Simulation summary

HfO2 (amorphous, 6.7 surface OH per nm²), surface O atom (bonded to Hf, and to Hf of the adsorbate; 0.1 Å below the adsorbate-free surface's top heavy atom) beside the adsorbed product of the step O-H* + O-Hf(C5H5)(NMe2)2* → (O)2Hf(C5H5)(NMe2)* + HNMe2 (earlier: HfCp(NMe2)3 binds at O-H and loses NMe2 as HNMe2), coverage 0.84 per nm²; PBEsol ΔSCF on r2SCAN+rVV10 geometries (remark: its lab check passed, but had no case like this; one small patch, and a learned potential made the glass; the product may have lower forms); binding energy Eb of the oxygen 1s level with respect to the vacuum level of the surface without adsorbates (calibrated to one measured line) 534.15 eV; O 1s binding energy shift relative to the substrate peak -0.36 eV
clean α-Al2O3(0001), O atom (bonded to W, and to Al of the surface) of intact adsorbed WOCl4, coverage 0.73 per nm²; HSE06 ΔSCF on r2SCAN+rVV10 geometries (remark: its lab check passed, but had no case like this; partly dissociated, with a bond stretched by over 18%; at best metastable, as a reacted form is lower; a bond of the surface opens; less sure, as electrons probably drifted into a level that the hole pulls down); binding energy Eb of the oxygen 1s level with respect to the vacuum level of the surface without adsorbates (calibrated to one measured line) 537.60 eV; O 1s binding energy shift relative to the substrate peak 2.37 eV
silanol-terminated SiO2 (α-cristobalite, (101) face) with 4.9 single ≡Si–OH sites per nm², surface O atom (bonded to Si, and to Al of the adsorbate; 0.3 Å below the adsorbate-free surface's top heavy atom) beside the adsorbed product of the step O-AlMeCl* + O3 → O-AlCl(CH2-OOOH)* (earlier: AlMe2Cl monomer binds at O-H and loses Me as CH4), coverage 0.61 per nm²; PBEsol ΔSCF on r2SCAN+rVV10 geometries (remark: its lab check passed, but had no case like this; the product may have lower forms); binding energy Eb of the oxygen 1s level with respect to the vacuum level of the surface without adsorbates (calibrated to one measured line) 537.00 eV; O 1s binding energy shift relative to the substrate peak -0.94 eV